Simulation summary

| formula | symmetry | case | method | remark | enthalpy relative to the Cmce phase [meV atom⁻¹] |
|---|---|---|---|---|---|
| CSe2 (carbon diselenide) | Pa-3 | at p = 0.5 GPa | r2SCAN | doubtful: it includes the strain energy of another functional's geometry | 4.390 |